compound; system; functional; remark; Sn Bader charge [e]; sum of the Bader charges of the ligands [e]; outward atomic displacement of Sn [Å]; smallest bond length linking the tin atom to the surface [Å]; number of bonds anchoring the tin atom to the surface that remain
bare r-SnO₂(110) (r = rutile); "top Sn atom (originally bonded to 5 O) carrying 3 dmae (the surface has 3 H on its O atoms; dmae = 2-dimethylaminoethoxide), periodic surface cell, 1.29 nm² in area"; r²SCAN+rVV10; "a state may be metastable; crowded by its periodic images; sensitive to the slab's thickness"; 2.51; -1.61; 2.48; 2.11; 3